First-principles data

crystal  symmetry  functional  result
As2O7V  P21, no. 4  HSE  ion-clamped dielectric constant 3.59; real part of the refractive index 1.89; linear birefringence 0.138; reflectance in the transparent region below the gap 0.095; α_e 15.2 Å³ per formula unit
yttrium carbonate  I213, no. 199  r²SCAN  ion-clamped dielectric constant 2.65; ionic permittivity 4.70; real part of the refractive index 1.63; linear birefringence 0.000; reflectance in the transparent region below the gap 0.057; α_e 16.1 Å³ per formula unit